{"compound": "GaP (110) surface, otherwise clean", "system": "reaction CH3* → CH3(g) (desorption of a radical) at a surface Ga atom, an adjacent P free of adsorbates, cell area 1.25 nm²", "method": "r2SCAN+rVV10", "length of the Ga-C bond before it breaks [Å]": 1.96}